DFT results

Q: What does HSE06 (CP2K, on relaxed structures) give for P hopping along Si²⁺-O-Si²⁺ at a Si(001)/SiO2 interface, model A (across 10: Si-O-Si 139°)?
A: The defect formation energy E$_{form}$, taking the atom in crystalline silicon as the reference is 2.37 eV.

Q: What does hybrid DFT (HSE06) give for Si hopping along Si⁰-Si³⁺-O at a Si(110)/SiO2 interface, model D (entry 1: Si-Si 2.29 Å, Si-O-Si 115°) at -0.1% strain?
A: The defect formation energy E$_{form}$, taking the atom in crystalline silicon as the reference is 4.77 eV, the net energy change on hopping is -0.200 eV and the activation barrier E$_a$ for the diffusion jump is 0.61 eV.

Q: What does r2SCAN (CP2K, relaxed) give for Mg migration along the O–Sn–O path (Sn substituting for Si⁴⁺) at the Si(110)/SiO$_2$ interface (model A, around site 20, Si–O–Si angles of 139° and 135°)?
A: The defect formation energy E$_{form}$, taking the atom in crystalline silicon as the reference is -6.09 eV.

Q: What does HSE06 (VASP, on a learned potential's structure, spin orbit: False) give for Ge migration along the O-Si⁴⁺-O path at the Si(110)/SiO$_2$ interface under -3.0% strain (model D, around site 8, Si-O-Si angles 127° and 136°)?
A: The defect formation energy E$_{form}$, taking the atom in crystalline silicon as the reference is 4.35 eV.

Task: estimate the hybrid DFT (HSE06) result for the Si⁰–Si²⁺–O diffusion pathway for gallium at the interface between (001) silicon and SiO$_2$ (model A, entry 57: Si–Si = 2.32 Å, Si–O–Si = 148°).
Answer: defect formation energy E$_{form}$, taking the atom in crystalline silicon as the reference 2.93 eV, net energy change on hopping -0.190 eV and activation barrier E$_a$ for the diffusion jump 0.92 eV

Task: estimate the hybrid DFT (HSE06) result for the elementary diffusion step of tellurium along an O-Si⁴⁺-O linkage in amorphous SiO$_2$ (structure C, around site 38, Si-O-Si bridging angles 127° and 138°).
Answer: defect formation energy E$_{form}$, taking the atom in crystalline silicon as the reference 1.55 eV, net energy change on hopping -1.82 eV and activation barrier E$_a$ for the diffusion jump 0.53 eV

Task: estimate the PET-MAD (a learned potential, repeats: 2x2x1) result for the Si¹⁺→O→Si⁴⁺ jump of S in SiO$_2$/Si(110) interface structure C (crossing no. 10, θ(Si–O–Si) = 135°).
Answer: defect formation energy E$_{form}$, taking the atom in crystalline silicon as the reference 1.53 eV

Task: estimate the hybrid DFT (HSE06) result for the As jump along Si⁺–Si²⁺–O at a thick SiO$_2$/Si(001) interface with roughness (model A, entry no. 16, r(Si–Si) = 2.37 Å, θ(Si–O–Si) = 136°).
Answer: defect formation energy E$_{form}$, taking the atom in crystalline silicon as the reference 1.93 eV, net energy change on hopping 1.37 eV and activation barrier E$_a$ for the diffusion jump 1.77 eV

Task: estimate the r2SCAN (VASP, on a learned potential's structure, mesh: 2) result for the Si⁰→Si¹⁺→O diffusion step of bismuth at the (001)-oriented Si/SiO$_2$ boundary (interface model B, entry no. 66, Si–Si = 2.44 Å, Si–O–Si = 167°).
Answer: defect formation energy E$_{form}$, taking the atom in crystalline silicon as the reference 2.19 eV

Task: estimate the HSE06 (CP2K, on relaxed structures, cutoff ry: 1400, mesh: 1) result for the H hop via O-Si⁴⁺-O (Si(001)/SiO$_2$ interface, model B, around site 30, ∠Si-O-Si 153°/157°, strain ε = +1.0%).
Answer: defect formation energy E$_{form}$, taking the atom in crystalline silicon as the reference 0.09 eV

Q: What does HSE06 (VASP, on a learned potential's structure, mesh: 2) give for O hopping along Si⁰-Si²⁺-O at a Si(001)/SiO2 interface, model B (entry 12: Si-Si 2.34 Å, Si-O-Si 138°)?
A: The defect formation energy E$_{form}$, taking the atom in crystalline silicon as the reference is -0.8 eV.

Task: estimate the hybrid DFT (HSE06) result for the Si⁰→Si¹⁺→O diffusion step of antimony at the (001)-oriented Si/SiO$_2$ boundary (interface model B, entry no. 66, Si–Si = 2.44 Å, Si–O–Si = 167°).
Answer: defect formation energy E$_{form}$, taking the atom in crystalline silicon as the reference 1.42 eV, net energy change on hopping 0.750 eV and activation barrier E$_a$ for the diffusion jump 1.84 eV

Task: estimate the hybrid DFT (HSE06) result for C hopping along Si³⁺-O-Si⁴⁺ at a Si(110)/SiO2 interface, model A (across 1: Si-O-Si 125°) at -0.1% strain.
Answer: defect formation energy E$_{form}$, taking the atom in crystalline silicon as the reference 2.81 eV, net energy change on hopping 1.14 eV and activation barrier E$_a$ for the diffusion jump 1.95 eV

Task: estimate the HSE06 (VASP, on a learned potential's structure, spin orbit: False) result for P hopping along Ge(for Si¹⁺)-O-Si⁴⁺ at a Si(111)/SiO2 interface, model A (across 35: Si-O-Si 151°).
Answer: defect formation energy E$_{form}$, taking the atom in crystalline silicon as the reference 1.68 eV

Task: estimate the hybrid DFT (HSE06) result for O migration along Si³⁺–AlH–Ge (AlH substituting for O and Ge for Si³⁺) in model D of the Si(110)/SiO$_2$ interface (crossing 13, Si–O–Si angle 137°).
Answer: defect formation energy E$_{form}$, taking the atom in crystalline silicon as the reference -2.14 eV and net energy change on hopping 1.61 eV

Task: estimate the hybrid DFT (HSE06) result for the B jump along Si¹⁺→O→Si⁴⁺ (crossing no. 34, θ(Si–O–Si) = 164°) in SiO$_2$/Si(110) interface structure A strained by +0.7%.
Answer: defect formation energy E$_{form}$, taking the atom in crystalline silicon as the reference 1.66 eV, net energy change on hopping 0.360 eV and activation barrier E$_a$ for the diffusion jump 0.97 eV

Task: estimate the hybrid DFT (HSE06) result for H diffusing in amorphous SiO$_2$ by the As-Si(IV)-CH$_2$ pathway with two O atoms replaced by As and CH$_2$ (model E, around site no. 31, θ(Si-O-Si) = 120° and 120°).
Answer: defect formation energy E$_{form}$, taking the atom in crystalline silicon as the reference -2.55 eV and activation barrier E$_a$ for the diffusion jump 2.68 eV